Calculated properties

[r2SCAN on PBEsol geometries] cubic W (space group Im-3m), copper atoms randomly occupying tungsten lattice sites, defect-to-lattice-site ratio 6.0:100: DOS at EF = 0.44 states/(eV atom)
[r2SCAN+rVV10] amorphous SiO2 surface carrying 4.1 × 10¹⁴ OH/cm², band of the bend of CH bonded to two C and Ru (mixed with the C-C stretch of CH bonded to two C and Ru; the 3rd highest in wavenumber of 4 such; 2 modes per cell) at the reacting site before the step O-H* + O-Ru(C5H5)* → (O)2Ru* + CpH (earlier: RuCp2 binds at O-H and loses Cp as CpH), 1.5 nm² surface cell (remark: not checked against measurements; one small patch, and a learned potential made the glass): infrared intensity per cell for polarization perpendicular to the surface = 7.2 km/mol